Simulation summary

1. Rb₂ClBr [P4/mmm], -1.5% biaxial strain in the (001) plane: r²SCAN computed band gap 4.69 eV
2. TiTa₂NbC₄ [P2/m], +0.75% biaxial strain in the (001) plane: PET-MAD-S 1.6 (machine-learned potential) volume 11.0 Å³/atom